Simulation summary

HSE06 gives the point defect Ca_Al in AlN (charge +1, spin 1, about Cs symmetry, nucleus: N with 4 Al at 1.85 to 1.90 Å, 2.82 Å from the atom with the most spin, mean of 2 alike) an isotropic ¹⁴N hyperfine coupling a of 1.61 MHz, an axial ¹⁴N hyperfine coupling b (A∥ = a + 2b) of 1.63 MHz, a quadrupole coupling eQVzz/h of ¹⁴N of 0.16 MHz, a field-gradient asymmetry η of 0.55, a net spin on the atom (in its Voronoi cell) of 0.057 electrons and a net s spin on the atom (in its PAW sphere) of 0.002 electrons.